{"formula": "AlHCl* dissociation to AlH* + Cl* at the (111) surface of iridium", "xc": "harmonic transition-state theory on RPBE//rev-vdW-DF2", "remark": "a bond is so stretched that an adsorbate may be little more than its pieces; the barrier may be far too high, as the path may not begin at the reactant's lowest pose", "log10 of the rate constant of the forward reaction in s⁻¹ at 200 °C": -4.7, "log10 of the rate constant of the forward reaction in s⁻¹ at 300 °C": -1.7, "log10 of the rate constant of the forward reaction in s⁻¹ at 400 °C": 0.5}
{"formula": "elementary step Al(C2H5)3F* + RuF4* → Al(C2H5)2F* + Ru(C2H5)F4* on Al-terminated RuAl(100)", "xc": "harmonic transition-state theory on rev-vdW-DF2", "remark": "this method missed its lab check on barriers; the barrier may be too low, as DFT didn't follow the whole path", "log10 k_fwd (s⁻¹ per site, unit coverages) at 200 °C": 0.1, "log10 k_fwd (s⁻¹ per site, unit coverages) at 300 °C": 2.3, "log10 k_fwd (s⁻¹ per site, unit coverages) at 400 °C": 3.9, "base-10 logarithm of the per-site reverse rate constant in s⁻¹ at 300 °C and unit coverages": 1.8}
{"formula": "Langmuir–Hinshelwood step cyclo[C(CHCH)CHCHCHCH](a) + O(a) → cyclo[C(CHC)CHCHCHCH](a) + OH(a) over Ru(0001)", "xc": "harmonic transition-state theory on rev-vdW-DF2", "remark": "this method missed its lab check on barriers", "log10 k_fwd (s⁻¹ per site, unit coverages) at 200 °C": -0.8, "log10 k_fwd (s⁻¹ per site, unit coverages) at 300 °C": 1.7, "log10 k_fwd (s⁻¹ per site, unit coverages) at 400 °C": 3.5, "base-10 logarithm of the per-site reverse rate constant in s⁻¹ at 300 °C and unit coverages": 5.4}
{"formula": "scission of surface-bound Rh(CH2CHCH2)2(CH2CHCH) into surface-bound Rh(CH2CHCH2)2 and CH2CHCH on Rh(111)", "xc": "harmonic transition-state theory on optB88-vdW//rev-vdW-DF2", "remark": "the same calculation in rev-vdW-DF2 missed its lab check on barriers; the saddle has no imaginary mode on a rigid slab", "log10 of the rate constant of the forward reaction in s⁻¹ at 200 °C": 11.4, "log10 of the rate constant of the forward reaction in s⁻¹ at 300 °C": 11.7, "log10 of the rate constant of the forward reaction in s⁻¹ at 400 °C": 11.9, "base-10 logarithm of the per-site reverse rate constant in s⁻¹ at 300 °C and unit coverages": 10.1}
{"formula": "the reaction SiHCl3* → SiHCl2* + Cl* on Si-terminated IrSi(011) (axes b < a < c)", "xc": "harmonic transition-state theory on rev-vdW-DF2", "remark": "this method missed its lab check on barriers; the path may rise further; only an estimate, as no saddle converged", "log10 of the rate constant of the forward reaction in s⁻¹ at 200 °C": 10.8, "log10 of the rate constant of the forward reaction in s⁻¹ at 300 °C": 11.0, "log10 of the rate constant of the forward reaction in s⁻¹ at 400 °C": 11.2, "base-10 logarithm of the per-site reverse rate constant in s⁻¹ at 300 °C and unit coverages": -4.0, "log10 γ at 300 °C, γ = reaction probability per gas-surface collision": -1.0}
{"formula": "Al(N(CH3)2)F2* → Al(N(CH3)2)F* + F* on the Al/Ir-terminated IrAl(110) surface", "xc": "harmonic transition-state theory on RPBE//rev-vdW-DF2", "log10 of the rate constant of the forward reaction in s⁻¹ at 200 °C": 4.6, "log10 of the rate constant of the forward reaction in s⁻¹ at 300 °C": 6.1, "log10 of the rate constant of the forward reaction in s⁻¹ at 400 °C": 7.1, "base-10 logarithm of the per-site reverse rate constant in s⁻¹ at 300 °C and unit coverages": 10.2, "log10 γ at 300 °C, γ = reaction probability per gas-surface collision": -0.4}
{"formula": "surface reaction SiClOCH3_ads → CH3O_ads + SiCl_ads on NbSi2(10-12), Si termination", "xc": "harmonic transition-state theory on rev-vdW-DF2", "remark": "this method missed its lab check on barriers; the barrier may be too low, as DFT didn't follow the whole path", "log10 of the rate constant of the forward reaction in s⁻¹ at 200 °C": 11.4, "log10 of the rate constant of the forward reaction in s⁻¹ at 300 °C": 11.6, "log10 of the rate constant of the forward reaction in s⁻¹ at 400 °C": 11.7, "base-10 logarithm of the per-site reverse rate constant in s⁻¹ at 300 °C and unit coverages": 6.2}
{"formula": "the reaction SiBrN(CH3)2* → N(CH3)2* + SiBr* on Si-terminated TiSi(210) (axes b < c < a)", "xc": "harmonic transition-state theory on rev-vdW-DF2", "remark": "this method missed its lab check on barriers", "log10 of the rate constant of the forward reaction in s⁻¹ at 200 °C": 4.8, "log10 of the rate constant of the forward reaction in s⁻¹ at 300 °C": 6.4, "log10 of the rate constant of the forward reaction in s⁻¹ at 400 °C": 7.5, "base-10 logarithm of the per-site reverse rate constant in s⁻¹ at 300 °C and unit coverages": 10.7}
{"formula": "H abstraction from adsorbed SiH2OC(CH3)(CHC(CH3)(O)), giving SiHOC(CH3)(CHC(CH3)(O))* + H*, on Co(0001)", "xc": "harmonic transition-state theory on optB88-vdW//rev-vdW-DF2", "remark": "the same calculation in rev-vdW-DF2 missed its lab check on barriers; the barrier may be far too high, as the path may not begin at the reactant's lowest pose", "log10 of the rate constant of the forward reaction in s⁻¹ at 200 °C": 10.8, "log10 of the rate constant of the forward reaction in s⁻¹ at 300 °C": 11.3, "log10 of the rate constant of the forward reaction in s⁻¹ at 400 °C": 11.7, "base-10 logarithm of the per-site reverse rate constant in s⁻¹ at 300 °C and unit coverages": 10.2}
{"formula": "reaction HMe-amd* → Me-amd* + H* on Al/Sc-terminated Al3Sc(111)", "case": "HMe-amd: N,N'-dimethylacetamidine, Me-amd: N,N'-dimethylacetamidinate", "xc": "harmonic transition-state theory on optB88-vdW//rev-vdW-DF2", "remark": "the same calculation in rev-vdW-DF2 missed its lab check on barriers", "log10 of the rate constant of the forward reaction in s⁻¹ at 200 °C": 7.4, "log10 of the rate constant of the forward reaction in s⁻¹ at 300 °C": 8.6, "log10 of the rate constant of the forward reaction in s⁻¹ at 400 °C": 9.5, "base-10 logarithm of the per-site reverse rate constant in s⁻¹ at 300 °C and unit coverages": 1.5, "log10 γ at 300 °C, γ = reaction probability per gas-surface collision": 0.0}
{"formula": "MoOCl2* dissociation to MoCl2* + O* at the (110) surface of molybdenum", "xc": "harmonic transition-state theory on r2SCAN+rVV10//rev-vdW-DF2", "remark": "the same calculation in rev-vdW-DF2 missed its lab check on barriers; the saddle has no imaginary mode on a rigid slab", "log10 of the rate constant of the forward reaction in s⁻¹ at 200 °C": 10.7, "log10 of the rate constant of the forward reaction in s⁻¹ at 300 °C": 11.0, "log10 of the rate constant of the forward reaction in s⁻¹ at 400 °C": 11.2, "base-10 logarithm of the per-site reverse rate constant in s⁻¹ at 300 °C and unit coverages": 4.9}
{"formula": "reaction AlH(acac)* → Al(acac)* + H* on Al/Ni-terminated NiAl(110)", "case": "acac: acetylacetonate", "xc": "harmonic transition-state theory on RPBE//rev-vdW-DF2", "log10 of the rate constant of the forward reaction in s⁻¹ at 200 °C": 12.0, "log10 of the rate constant of the forward reaction in s⁻¹ at 300 °C": 12.2, "log10 of the rate constant of the forward reaction in s⁻¹ at 400 °C": 12.4, "base-10 logarithm of the per-site reverse rate constant in s⁻¹ at 300 °C and unit coverages": 11.2}